Calculated properties

According to GGA-PBEsol, TiP2S6 (space group Fdd2) has a calculated widest gap near the Fermi level of 1.394 eV and a calculated gap between filled and empty levels of 1.394 eV.
At the MACE-MPA-0 (machine-learned potential) level, In2AlGaO6 (space group #146) shows a shear modulus (Hill average) of 79.49 GPa, a Young's modulus (Hill average) of 207.8 GPa, a highest zone-centre vibration of the computed cell of 628.9 cm⁻¹, an energy of mixing from InGaO3 and InAlO3 in the R32 structure of -1.654 meV/atom, a Poisson's ratio (Hill average) of 0.307 and a longitudinal speed of sound in a polycrystal of 6.752 km/s.
At the PBE0@PBE level, the (111) surface plane of Cs2TeI6 (space group #225) (thickness t = 20.1 Å) shows an ionization energy of 6.52 eV.
According to r2SCAN meta-GGA, Bi substituting for S in Li4SSe (space group R-3m) (1 in 4) (remark: doubtful) has a net spin moment of the cell of 1 μB and a largest spin moment on one atom of 0.253 μB.
According to DFT-LDA, Pb4TeS3 (space group #221) (remark: doubtful) has a shear modulus (Hill average) of 34.08 GPa, a Young's modulus (Hill average) of 86.20 GPa, a Poisson's ratio (Hill average) of 0.265, a longitudinal speed of sound in a polycrystal of 3.594 km/s, a transverse speed of sound in a polycrystal of 2.034 km/s and an elastic Debye temperature of 225.8 K.
According to GGA-PBE, substitutional fluorine on the oxygen site (next to 2 Hf) in HfZrO4 (space group #115) (1 out of 16) has a substitution energy of 1.78 eV.
According to r2SCAN meta-GGA, WO3 (space group #129) has a calculated band gap of 0.91 eV. In the lab, WO3 (monoclinic) shows a band gap of 2.6 eV (approximate value).
According to MACE-MPA-0 (machine-learned potential), TaNbN2 (space group P-6) has a shear modulus (Hill average) of 96.15 GPa, a Young's modulus (Hill average) of 263.6 GPa, an elastic constant C11 of 450.1 GPa, an elastic constant C12 of 296.7 GPa, an elastic constant C13 of 251.3 GPa and an elastic constant C33 of 561.1 GPa.